Simulation summary

SevenNet-l3i5 (machine-learned potential) gives ordered Hf<sub>0.5</sub>Zr<sub>0.25</sub>Ti<sub>0.25</sub>Se<sub>2</sub> (P-42m) a V/N of 24 Å³/atom.
PBEsol predicts that ordered PbHf<sub>0.5</sub>Ti<sub>0.5</sub>O<sub>3</sub> (R3m) has a calculated minimum direct band gap of 2.687 eV.
GW (G0W0@PBE) gives Ba1 Pb2 S3 (P-3m1) a calculated minimum direct band gap of 1.792 eV.
PBEsol gives Ir1 Pt3 Si4 (I4mm) (remark: doubtful: it includes the strain energy of another functional's geometry) a formation energy per atom of -0.7 eV/atom.